Calculated properties

compound & space group & system & theory & remark & result \\
\hline
SiO$_{2}$(101) (α-cristobalite, 4.9 single silanols/nm²) & - & band of the symmetric C-H stretch of CH3 bonded to C (6 modes per cell) at the reacting site after the step O-H* + Mo(NtBu)2(NMe2)2 → O-Mo(NtBu)2(NMe2)* + HNMe2, 1.6 nm² cell & rev-vdW-DF2 & not checked against measurements; the product may have lower forms & IR intensity per cell with the field normal to the surface 14 km/mol \\
polar orthorhombic (Pca21) HfO2 & - & clamped to the polar phase's (011) plane at 0% biaxial strain, in its own lowest orientation & PBEsol & not checked against measurements & shortest pseudocubic lattice parameter 5.017 Å; intermediate-length cell edge in the pseudocubic setting 5.041 Å; longest pseudocubic lattice parameter 5.228 Å \\
C & Fd-3m, #227 & slip by 1/2[1-10] on the (111) plane, in the glide set & HSE06 on r²SCAN geometries & not checked against measurements & unstable SFE with out-of-plane relaxation only 15265 mJ/m² \\
amorphous InGaZnO4 of low density (5.53 g/cm³) & - & O atom (bonded to 1 Ga and 2 Zn; 2.73 Å from the defect) at an O vacancy holding two H (charge 0; as two H on metals; the missing O was bonded to 1 Ga and 2 Zn; nearest metals Zn at 1.7 Å, Ga at 2.2 Å, Zn at 2.6 Å, Zn at 3.3 Å and Ga at 3.7 Å) & HSE06 on r²SCAN geometries & such values missed their lab check; a learned potential made the glass; includes a lasting rearrangement of the glass & oxygen-17 quadrupolar coupling C_Q 4.81 MHz \\
polar o-phase (Pca21) ZrO$_{2}$ (111) film with 5 layers of metal ions and vacuum on both sides & - & polar axis c, with 3 H2O taken up on each face per 46 Å² cell & r²SCAN on r²SCAN+rVV10 geometries & not checked against measurements; includes the effect of the field from its faces' net charge & surface excess energy per unit area relative to the parent crystal and gaseous H$_{2}$O at 0 K, averaged over both sides 0.035 J m-2; relative energy ΔE taking the bulk m-phase (P21/c) and isolated H$_{2}$O at 0 K as zero 60.0 meV per cation \\
gas-phase dissociative electron attachment e⁻ + ZnEtCl → ZnEt + Cl⁻ & - & - & ωB97M-V//ωB97X-D3(BJ) & not checked against measurements & minimum energy thermochemically required for the reaction at 0 K 1.07 eV \\
gaseous WClBr3⁻ & - & quartet, anion of: tribromochlorotungsten & PBE0-D3(BJ)//ωB97X-D3(BJ) & the doublet is spin-contaminated, so the true gap may differ much & electronic energy of the S = 1/2 state relative to the S = 3/2 state 0.40 eV \\
Ag in place of one Al atom 4.7 Å below the Al-terminated θ-CuAl2(001) surface & - & - & RPBE on rescaled rev-vdW-DF2 geometries & the same calculation in rev-vdW-DF2 missed its lab check on pure metals & E$_{f}$(Ag_Al) with respect to solid Ag and Al 0.41 eV \\
gas-phase dissociation toluene⁺ → C7H7⁺ (SMILES Cc1[c]cccc1) + H & - & - & ωB97M-V//ωB97X-D3(BJ) & not checked against measurements & dissociation energy (T = 0 K) 4.02 eV \\
thermal (plasma-free) ALD of Ir on Ir(111), Ir(acac)(CO)$_{2}$ + N$_{2}$O chemistry & - & doses: 10 Pa for 2 s then 100 Pa for 10 s, with 5 s purges, acac: acetylacetonate & a mean-field microkinetic model on r²SCAN+rVV10//rev-vdW-DF2 (worse than guessing on published processes) & this model missed its lab check; the model has no sink for the precursor's carbon, so any that stays limits growth; self-limited growth & net number of Ir atoms deposited per unit area per cycle at 300 °C 3.5 atoms/nm² \\
an N vacancy with added F near the interface of pseudomorphic Al0.25Ga0.75N on GaN(0001) & - & 1.6 Å into the GaN from interface 1, the Ga face, (0001), of GaN against Al0.25Ga0.75N & HSE06 & one site in one model; not checked against measurements & binding energy (positive if bound) relative to interstitial F 5.1 Å into the GaN (Fermi level at the VBM of GaN) 3.76 eV; binding energy (positive if bound) relative to interstitial F 5.1 Å into the GaN (Fermi level at mid-gap of GaN) 4.73 eV; binding energy (positive if bound) relative to interstitial F 5.1 Å into the GaN (Fermi level at the CBM of GaN) 2.40 eV \\
amorphous 2:1:1 indium-gallium-zinc oxide & - & O atom (bonded to 3 In and 1 Ga; 2.83 Å from the defect) at an O vacancy holding two H (charge 0; as two H on metals; the missing O was bonded to 3 In and 1 Zn; nearest metals In at 2.0 Å, In at 2.2 Å, In at 2.3 Å, Zn at 3.1 Å and Ga at 3.6 Å) & HSE06 on r²SCAN geometries & such values missed their lab check; a learned potential made the glass & oxygen-17 quadrupolar coupling C_Q -1.98 MHz \\